Simulation summary

[hybrid DFT (HSE06)] beta-Ga2O3 (space group C2/m), Se_{O}, O site surrounded by 3 Ga atoms averaging 1.91 Å away, m_tot(q = +2) = 0 μB, m_tot(q = +1) = 1 μB (remark: a lower electronic state was found; one charge is never the lowest (negative U); one vibration describes it poorly; the host also self-traps holes; such barriers missed their lab check, and real ones can be far lower): ΔEb for hole capture, q = +1 (classical, from potential energy curves along the configuration coordinate) = 0.01 eV
[hybrid DFT (HSE06)] monoclinic HfO2, nearest-neighbor Ca_{Hf}–H_{i} pair, spin-polarized, total moment 1 μB at charge state -2 and 0 μB at charge state -3, not the lowest-energy structure but a metastable one at charge state -2 (remark: one charge is never the lowest (negative U); the pair isn't bound at some charges; such barriers missed their lab check, and real ones can be far lower): classical electron capture barrier at charge -2 from the configuration coordinate diagram = 0.03 eV, Eb (Marcus), electron capture, q = -2 = 0.07 eV